With HSE06 on r²SCAN geometries, we obtain for an In atom (bonded to 6 O; 2.83 Å from the defect) at interstitial H (charge +1; as a hydroxyl; nearest metals Zn at 2.4 Å, In at 2.6 Å, Ga at 2.6 Å, In at 2.8 Å and In at 2.9 Å) in amorphous InGaZnO4 cooled from the melt at 270 K/ps (remark: such values missed their lab check, which had only other elements; a learned potential made the glass) a quadrupole coupling constant C_Q of ¹¹⁵In of 409 MHz.